crystal, space group, case, method, mean outward shift of the defect site's first shell of neighbours [Å], largest shift of a host atom [Å]
trigonal Hg3 Se1 Te5 Zn3, P3m1, "neutral Te-site vacancy (site 4 of 5), 36-atom cell", DFT (PBEsol), -0.474, 0.776
tetragonal nonacobalt octasulfide, I4/mmm, "neutral Co-on-S antisite defect (4-fold site), 34-atom cell", DFT (PBE), 0.091, 0.091
orthorhombic Mo1 Re1 S2 Te2, Imm2, "neutral Re-site vacancy, 24-atom cell", r2SCAN meta-GGA, -0.077, 0.232
monoclinic Bi2 Mo1 O8 Ti1, C2, "neutral O-site vacancy (site 2 of 4), 24-atom cell", DFT (PBE), 0.688, 0.699